compound, case, method, remark, nuclear quadrupole coupling constant C_Q of ⁷¹Ga [MHz]
amorphous InGaZnO4 (a-InGaZnO4), "Ga atom (bonded to 4 O; 3.87 Å from the defect) at an O vacancy (charge 0; the missing O was bonded to 1 In and 3 Zn; nearest metals In at 1.5 Å, Zn at 2.0 Å, Zn at 2.1 Å, Zn at 2.2 Å and Ga at 3.9 Å)", LAK on r2SCAN geometries, such values missed their lab check; a learned potential made the glass, -9.7